{"compound": "polar orthorhombic (space group No. 29) Hf₀.₅Zr₀.₅O₂ with Ge on 6.25% of cation sites and uncompensated V_O on 3.12% of the O sublattice", "system": "stress-free, one quasi-random Hf15Zr15Ge2O62 cell", "method": "r²SCAN", "remark": "not checked against measurements", "mean strain-clamped static permittivity, electronic plus ionic": 24.4, "average high-frequency dielectric constant ε_∞": 4.91, "static relative permittivity ε_r along the long axis a at constant strain": 22.9, "ε_22^S (static)": 24.6, "polar-axis (c) static dielectric constant, strain-clamped": 25.7}
{"compound": "polar orthorhombic (Pca21) ZrO2 with Y on 12.5% of the cation sites and compensating vacancies on 3.12% of the O sites", "system": "stress-free, one quasi-random Zr28Y4O62 cell", "method": "DFT-LDA", "remark": "a more distorted form of the stress-free polar phase is lower", "mean strain-clamped static permittivity, electronic plus ionic": 28.2, "average high-frequency dielectric constant ε_∞": 5.27, "static relative permittivity ε_r along the long axis a at constant strain": 20.6, "ε_22^S (static)": 25.6, "polar-axis (c) static dielectric constant, strain-clamped": 38.3}
{"compound": "polar o-ZrO₂ with 6.25% of the cations replaced by Ni and 3.12% of the O sites left vacant as compensation", "system": "stress-free, one quasi-random Zr30Ni2O62 cell", "method": "DFT-LDA", "remark": "the gap is narrow, which makes responses unsure", "mean strain-clamped static permittivity, electronic plus ionic": 27.6, "static relative permittivity ε_r along the long axis a at constant strain": 21.3, "ε_22^S (static)": 26.2, "polar-axis (c) static dielectric constant, strain-clamped": 35.3}
{"compound": "HfO₂, tetragonal, S.G. P42/nmc, 12.5% of cation sites occupied by Ce", "system": "clamped to the polar phase's (001) plane at 0% biaxial strain, in its own lowest orientation, one quasi-random Hf28Ce4O64 cell", "method": "r2SCAN+rVV10", "remark": "this method missed its lab check; the tetragonal cell is distorted, and is tetragonal only on average", "mean strain-clamped static permittivity, electronic plus ionic": 36.4, "zero-frequency out-of-plane permittivity, strain-clamped, with in-plane fourfold axis": 39.0, "lowest principal clamped static permittivity ε^S": 21.7, "intermediate principal value of the clamped static dielectric tensor": 35.8, "highest principal static relative permittivity at constant strain": 51.7}
{"compound": "perovskite phase of SrTiO₃", "system": "(110) film at -0.5% biaxial strain, space group C2/m, pseudocubic axes a ≤ b, single domain at 0 K and fixed strain", "method": "DFT-LDA", "remark": "the same calculation in r2SCAN+rVV10 missed its lab check; functionals disagree on whether it's polar; omits the quantum motion that keeps real SrTiO3 non-polar", "directionally averaged static relative permittivity ε_r": 440, "out-of-plane static dielectric constant": 450, "static ε_r (E ∥ a)": 530, "zero-frequency dielectric constant for E ∥ b": 406, "static ε_r along c": 381}
{"compound": "polar orthorhombic Hf₀.₅Zr₀.₅O₂ (space group 29) with a cation-site Si fraction of 6.25%", "system": "(001) film at -2% biaxial strain, one quasi-random Hf15Zr15Si2O64 cell", "method": "DFT-LDA", "remark": "not checked against measurements", "mean strain-clamped static permittivity, electronic plus ionic": 24.3, "static dielectric constant perpendicular to the film plane at constant strain": 28.8, "average high-frequency dielectric constant ε_∞": 5.25, "static relative permittivity ε_r along the long axis a at constant strain": 18.8, "ε_22^S (static)": 25.2, "polar-axis (c) static dielectric constant, strain-clamped": 28.8}
{"compound": "polar orthorhombic (Pca21) ZrO2 with Ti on 6.25% of the cation sites", "system": "(111) film at -3% biaxial strain, one quasi-random Zr30Ti2O64 cell", "method": "DFT-LDA", "remark": "not checked against measurements", "mean strain-clamped static permittivity, electronic plus ionic": 24.6, "static dielectric constant perpendicular to the film plane at constant strain": 26.5, "average high-frequency dielectric constant ε_∞": 5.66, "static relative permittivity ε_r along the long axis a at constant strain": 21.0, "ε_22^S (static)": 25.8, "polar-axis (c) static dielectric constant, strain-clamped": 27.0}
{"compound": "vacancy-compensated Sr-doped Hf₀.₅Zr₀.₅O₂ (monoclinic, P21/c) with 3.12% Sr on cation sites and 1.56% vacancies on O sites", "system": "stress-free, one quasi-random Zr16Hf15SrO63 cell", "method": "HSE", "mean strain-clamped static permittivity, electronic plus ionic": 18.3, "lowest principal clamped static permittivity ε^S": 15.6, "intermediate principal value of the clamped static dielectric tensor": 19.1, "highest principal static relative permittivity at constant strain": 20.3}
{"compound": "ZrO₂ (polar orthorhombic, Pca2_1) co-doped with La on 6.25% and Ti on 3.12% of cation sites, with charge-compensating vacancies on 1.56% of the O sublattice", "system": "stress-free, one quasi-random Zr29La2TiO63 cell", "method": "r²SCAN", "mean strain-clamped static permittivity, electronic plus ionic": 28.4, "static relative permittivity ε_r along the long axis a at constant strain": 23.5, "ε_22^S (static)": 29.8, "polar-axis (c) static dielectric constant, strain-clamped": 32.0}
{"compound": "tetragonal (P42/nmc) HfO2 with Ba on 3.12% of the cation sites and compensating vacancies on 1.56% of the O sites", "system": "stress-free, one quasi-random Hf31BaO63 cell", "method": "GGA-PBEsol", "remark": "the same calculation in r2SCAN+rVV10 missed its lab check; the tetragonal cell is distorted, and is tetragonal only on average", "mean strain-clamped static permittivity, electronic plus ionic": 36.1, "lowest principal clamped static permittivity ε^S": 28.3, "intermediate principal value of the clamped static dielectric tensor": 33.5, "highest principal static relative permittivity at constant strain": 46.4}
{"compound": "(Al, Ta) co-doped SrTiO₃ perovskite (1 Al and 1 Ta on Ti sites per 8 f.u.)", "system": "lowest arrangement found, stress-free, space group Pm, pseudocubic axes a ≤ b ≤ c, single domain at 0 K and fixed strain", "method": "r2SCAN+rVV10 with PBEsol's Born charges and ε∞", "remark": "this method missed its lab check; functionals disagree over twofold along one direction; the cell is polar, so this may be a frozen ferroelectric's response; omits the quantum motion that keeps real SrTiO3 non-polar", "directionally averaged static relative permittivity ε_r": 178, "static ε_r (E ∥ a)": 100, "zero-frequency dielectric constant for E ∥ b": 102, "static ε_r along c": 331}
{"compound": "polar orthorhombic ZrO₂ (space group 29) with a cation-site Ce fraction of 6.25%", "system": "(111) film at -3% biaxial strain, one quasi-random Zr30Ce2O64 cell", "method": "r2SCAN+rVV10", "remark": "not checked against measurements", "mean strain-clamped static permittivity, electronic plus ionic": 25.8, "static dielectric constant perpendicular to the film plane at constant strain": 27.3, "average high-frequency dielectric constant ε_∞": 5.19, "static relative permittivity ε_r along the long axis a at constant strain": 21.0, "ε_22^S (static)": 25.7, "polar-axis (c) static dielectric constant, strain-clamped": 30.7}
{"compound": "perovskite-phase SrTiO₃ with Sn occupying 1 of the Ti sites in 8 formula units", "system": "stress-free, space group R3, pseudocubic axes a ≤ b ≤ c, single domain at 0 K and fixed strain", "method": "DFT-LDA", "remark": "the same calculation in r2SCAN+rVV10 missed its lab check; the cell is polar, so this may be a frozen ferroelectric's response; omits the quantum motion that keeps real SrTiO3 non-polar", "directionally averaged static relative permittivity ε_r": 263, "static ε_r (E ∥ a)": 263, "zero-frequency dielectric constant for E ∥ b": 263, "static ε_r along c": 263}
{"compound": "polar o-Hf₀.₅Zr₀.₅O₂ with 3.12% of the cations replaced by Ca and 1.56% of the O sites left vacant as compensation", "system": "(111) film at -3% biaxial strain, one quasi-random Zr16Hf15CaO63 cell", "method": "DFT-LDA", "remark": "not checked against measurements", "mean strain-clamped static permittivity, electronic plus ionic": 23.6, "static dielectric constant perpendicular to the film plane at constant strain": 25.0, "average high-frequency dielectric constant ε_∞": 5.28, "static relative permittivity ε_r along the long axis a at constant strain": 19.0, "ε_22^S (static)": 23.3, "polar-axis (c) static dielectric constant, strain-clamped": 28.4}
{"compound": "tetragonal (P42/nmc) Hf0.25Zr0.75O2 with Ca on 3.12% of the cation sites and compensating vacancies on 1.56% of the O sites", "system": "stress-free, one quasi-random Zr24Hf7CaO63 cell", "method": "r²SCAN", "remark": "the same calculation in r2SCAN+rVV10 missed its lab check", "mean strain-clamped static permittivity, electronic plus ionic": 58.4, "lowest principal clamped static permittivity ε^S": 19.9, "intermediate principal value of the clamped static dielectric tensor": 73.9, "highest principal static relative permittivity at constant strain": 81.4}
{"compound": "vacancy-compensated Ba-doped ZrO₂ (monoclinic, P21/c) with 3.12% Ba on cation sites and 1.56% vacancies on O sites", "system": "clamped to the polar phase's (001) plane at -3% biaxial strain, in its own lowest orientation, one quasi-random Zr31BaO63 cell", "method": "DFT-LDA", "remark": "not checked against measurements", "mean strain-clamped static permittivity, electronic plus ionic": 18.7, "static permittivity normal to the film at fixed strain, with its long axis along the film's normal and its twofold axis in the film's plane": 16.4, "average high-frequency dielectric constant ε_∞": 5.35, "lowest principal clamped static permittivity ε^S": 16.1, "intermediate principal value of the clamped static dielectric tensor": 19.5, "highest principal static relative permittivity at constant strain": 20.5}
{"compound": "polar orthorhombic HfO₂ (space group 29) with a cation-site Si fraction of 6.25%", "system": "(111) film at +2% biaxial strain, one quasi-random Hf30Si2O64 cell", "method": "GGA-PBEsol", "remark": "not checked against measurements; the polar phase is strongly distorted", "mean strain-clamped static permittivity, electronic plus ionic": 28.7, "static dielectric constant perpendicular to the film plane at constant strain": 27.1, "average high-frequency dielectric constant ε_∞": 5.01, "static relative permittivity ε_r along the long axis a at constant strain": 20.1, "ε_22^S (static)": 32.0, "polar-axis (c) static dielectric constant, strain-clamped": 33.9}
{"compound": "Be-doped rock-salt MgO (6 Be replacing Mg in 16 formula units)", "system": "one quasi-random cell, stress-free, space group P1, pseudocubic axes a ≤ b ≤ c, single domain at 0 K and fixed strain", "method": "r2SCAN+rVV10 with PBEsol's Born charges and ε∞", "remark": "this method missed its lab check; the rock-salt cell is probably only metastable; the rock-salt cell is far from its ideal form; r2SCAN+rVV10 misses the rise in permittivity seen in real (Be,Mg)O films", "directionally averaged static relative permittivity ε_r": 9.40, "static ε_r (E ∥ a)": 7.68, "zero-frequency dielectric constant for E ∥ b": 11.0, "static ε_r along c": 9.50}
{"compound": "vacancy-compensated Y-doped HfO₂ (monoclinic, P21/c) with 6.25% Y on cation sites and 1.56% vacancies on O sites", "system": "stress-free, one quasi-random Hf30Y2O63 cell", "method": "GGA-PBEsol", "mean strain-clamped static permittivity, electronic plus ionic": 18.1, "lowest principal clamped static permittivity ε^S": 15.0, "intermediate principal value of the clamped static dielectric tensor": 18.8, "highest principal static relative permittivity at constant strain": 20.4}
{"compound": "vacancy-compensated Fe-doped Hf₀.₅Zr₀.₅O₂ (monoclinic, P21/c) with 6.25% Fe on cation sites and 1.56% vacancies on O sites", "system": "stress-free, one quasi-random Hf15Zr15Fe2O63 cell", "method": "r²SCAN", "mean strain-clamped static permittivity, electronic plus ionic": 19.2, "lowest principal clamped static permittivity ε^S": 16.3, "intermediate principal value of the clamped static dielectric tensor": 20.0, "highest principal static relative permittivity at constant strain": 21.2}
{"compound": "tetragonal (P42/nmc) ZrO2 with La on 12.5% of the cation sites and compensating vacancies on 3.12% of the O sites, with the dopants clustered on neighbouring sites", "system": "stress-free, Zr28La4O62 cell", "method": "r2SCAN+rVV10", "remark": "this method missed its lab check; the tetragonal cell is distorted, and is tetragonal only on average; the atoms moved further after the cell was relaxed, which leaves some stress", "mean strain-clamped static permittivity, electronic plus ionic": 32.4, "lowest principal clamped static permittivity ε^S": 24.2, "intermediate principal value of the clamped static dielectric tensor": 33.5, "highest principal static relative permittivity at constant strain": 39.5}
{"compound": "Hf₀.₅Zr₀.₅O₂:Sc,W (6.25 and 3.12 cat%, respectively) in the monoclinic P21/c phase", "system": "stress-free, one quasi-random Zr15Hf14Sc2WO64 cell", "method": "r²SCAN", "mean strain-clamped static permittivity, electronic plus ionic": 19.4, "lowest principal clamped static permittivity ε^S": 15.8, "intermediate principal value of the clamped static dielectric tensor": 20.2, "highest principal static relative permittivity at constant strain": 22.2}
{"compound": "oxygen-deficient m-Hf₀.₅Zr₀.₅O₂, S.G. P21/c, 1.56% of the oxygen sublattice vacant without charge compensation", "system": "stress-free, one quasi-random Hf16Zr16O63 cell", "method": "r2SCAN+rVV10", "remark": "not checked against measurements", "mean strain-clamped static permittivity, electronic plus ionic": 18.5, "average high-frequency dielectric constant ε_∞": 4.91, "lowest principal clamped static permittivity ε^S": 15.0, "intermediate principal value of the clamped static dielectric tensor": 19.4, "highest principal static relative permittivity at constant strain": 21.2}
{"compound": "perovskite-phase CaTiO₃ with Hf occupying 5 of the Ti sites in 8 formula units", "system": "one quasi-random cell, stress-free, space group P1, pseudocubic axes a ≤ b ≤ c, single domain at 0 K and fixed strain", "method": "GGA-PBEsol", "remark": "the same calculation in r2SCAN+rVV10 missed its lab check; the cell is polar, so this may be a frozen ferroelectric's response; r2SCAN+rVV10 overestimates undoped CaTiO3's permittivity", "directionally averaged static relative permittivity ε_r": 39.7, "static ε_r (E ∥ a)": 40.7, "zero-frequency dielectric constant for E ∥ b": 45.4, "static ε_r along c": 33.0}